Simulation summary

## BaClBr (P4/nmm)
GGA-PBEsol results
remark: without LO-TO splitting
highest zone-center phonon: 160 cm⁻¹

## orthorhombic ScMoN3 (Ama2, #40)
MACE-MPA-0 (machine-learned potential) results
remark: without LO-TO splitting
highest zone-center phonon: 807 cm⁻¹

## hexagonal Al4SiC4 (P63mc, #186), +3% [1-100] uniaxial strain
GGA-PBEsol results
remark: without LO-TO splitting
highest zone-center phonon: 891 cm⁻¹

## rhombohedral Pb3CdS2Se2 (R3m, #160), uniaxial ε_[11-20] = -4.5%, ε_⊥ = 0
PET-OMAD-S (machine-learned potential) results
remark: without LO-TO splitting
highest zone-center phonon: 237 cm⁻¹

## Ag6AsPS8 (Pm), -1.6% uniaxial strain along [100]
HSE results
remark: without LO-TO splitting
highest zone-center phonon: 534 cm⁻¹

## orthorhombic Ba4BiTaO8 (Cmmm, #65)
GGA-PBEsol results
remark: without LO-TO splitting
highest zone-center phonon: 786 cm⁻¹

## rhombohedral ZnIn2SnO6 (R3, #146), -2.4% [0001] uniaxial strain
GGA-PBEsol results
remark: without LO-TO splitting
highest zone-center phonon: 616 cm⁻¹

## tetragonal HfPtO4 (I41md, #109)
SevenNet-l3i5 (machine-learned potential) results
remark: without LO-TO splitting
highest zone-center phonon: 750 cm⁻¹